DFT results

Calculations on Sc on Hf's site in monoclinic HfO2 [P21/c] (charge -1, atom: Hf with 7 O at 2.02 to 2.27 Å, 3.3 Å from the defect) with HSE06 ΔSCF on r²SCAN geometries (remark: such values missed their lab check, which had only other elements; the frozen core may make Hf's shifts 10 to 20% too large) yield an E_B(Hf 4f) − E_B(Hf 4f, perfect crystal) of -0.29 eV.